Calculations on CsNaBr2 (P4/nmm, No. 129) ((001)-plane biaxial strain: +1.5%, cell clamped out of plane) with PET-OMAD-S (machine-learned potential) yield a strain energy of 1.723 meV atom⁻¹ and a direction-averaged in-plane stress σ_ip (positive for tension) of 0.475 GPa.

With MN12-SX, we obtain for TaNbI6Br2 (C2, No. 5) (uniaxial strain ε = -1.5% along [010]) a computed band gap of 0.89 eV.

With r²SCAN, we obtain for PbBiSbB2O7 (R3, No. 146) a hole effective mass (harmonic mean over directions) of 0.681 m0.

Calculations on MgScTa (I4mm) with RPA@r2SCAN yield a formation energy from the elements of 0.14 eV/atom.

Calculations on TaIr2 (Fd-3m) with WC (remark: doubtful: it includes the strain energy of another functional's geometry) yield a formation energy from the elements of -0.21 eV/atom.

Calculations on In4GeP2Te (I-42m, No. 121) with PET-OMAD-S+D3(BJ) (machine-learned potential) yield an atomic volume of 27.7 A^3/atom.

With GGA-PBEsol, we obtain for CsBiSSe (R3m, No. 160) (ε_biax = -0.8% in the (0001) plane) (remark: doubtful) a hole effective mass (harmonic mean over directions) of 0.626 m0.

With LDA, we obtain for Nb2Se5 (C2/m, No. 12) (remark: doubtful: it includes the strain energy of another functional's geometry) a formation energy from the elements of -0.45 eV/atom.

Calculations on RbKCdTe (F-43m, No. 216) with HSE yield a computed smallest valence-to-conduction band gap at the same k-point of 1.957 eV, a hole effective mass (harmonic mean over directions) of 0.448 m0, a shear modulus (VRH average) of 7.88 GPa, a VRH Young's modulus of 19.81 GPa, a second-order elastic constant C11 of 21.46 GPa and a second-order elastic constant C12 of 9.69 GPa.

With GGA-PBEsol, we obtain for CsKMoOF5 (Imm2) (-2% biaxial strain in the (010) plane) a computed band gap of 1.06 eV.

With MACE-MPA-0 (machine-learned potential), we obtain for Ru6In5Sn (Cmmm, No. 65) (ε_biax = +2% in the (001) plane) a strain energy of 9.750 meV atom⁻¹ and a direction-averaged in-plane stress σ_ip (positive for tension) of 4.505 GPa.

With HSE, we obtain for MoPbO2 (P3m1) (remark: doubtful: it includes the strain energy of another functional's geometry) a formation energy from the elements of -0.97 eV/atom.